Simulation summary

At the r²SCAN+rVV10 level, NH4BAsO4F (space group Cc) shows a mass density of 2.80 g/cm³, an E_hull (compound itself excluded from the hull) of 27 meV per atom and a cohesive energy (E_coh) of 4.40 eV atom⁻¹.
According to r²SCAN+rVV10, YAlSe3 (space group P21/c) has a mass density of 4.52 g/cm³, an E_hull (compound itself excluded from the hull) of 32 meV per atom and a cohesive energy (E_coh) of 4.80 eV atom⁻¹.
At the r²SCAN+rVV10 level, PoTb (space group Fm-3m, no. 225) shows a mass density of 9.76 g/cm³, an E_hull (compound itself excluded from the hull) of 69 meV per atom and an electronic DOS g(EF) of 0.64 per eV per atom.
At the DFT-r2SCAN level, BiVO4 (space group Pbcn) shows a mass density of 6.74 g/cm³, an E_hull (compound itself excluded from the hull) of 8 meV per atom and a cohesive energy (E_coh) of 5.14 eV atom⁻¹. Experimentally, BiVO4 (Pbcn) has a density of 6.69 g/cm³ (pucherite).
At the DFT-r2SCAN level, Fe13Co3 (space group Pm-3m) shows a mass density of 8.18 g/cm³, an E_hull (compound itself excluded from the hull) of 10 meV per atom, a cohesive energy (E_coh) of 4.76 eV atom⁻¹ and an electronic DOS g(EF) of 0.43 per eV per atom.
According to DFT-r2SCAN, F5LiNi2 (space group Cmcm, no. 63) has a mass density of 3.91 g/cm³, an E_hull (compound itself excluded from the hull) of 63 meV per atom and a cohesive energy (E_coh) of 4.33 eV atom⁻¹.
According to DFT-r2SCAN, Sm5Tl2 (space group C2/c, no. 15) has a mass density of 9.08 g/cm³ and an electronic DOS g(EF) of 0.99 per eV per atom.
According to DFT-r2SCAN, CuHgIS (space group Pna2_1, no. 33) has a mass density of 6.62 g/cm³, an E_hull (compound itself excluded from the hull) of 18 meV per atom and a cohesive energy (E_coh) of 2.43 eV atom⁻¹. In the lab, CuHgIS (orthorhombic, low-temperature) shows a density of 6.71 g/cm³.